First-principles data

Ni₅Pd₂PtSi₈ [Pm] / r2SCAN+rVV10 / density of states within about 0.4 eV of the Fermi level 0.257 states/eV per atom
SnO₂ [P4₂/nmc] / mBJ / hole mass (harmonic mean over directions) 1.216 m_e
In8P3As2Sb3 [P3m1] / PET-MAD-S 1.6 (machine-learned potential) / bulk modulus 53 GPa
Al₂CO [P6̄m2], at 3 GPa / DFT (PBEsol) / theoretical smallest direct gap 1.870 eV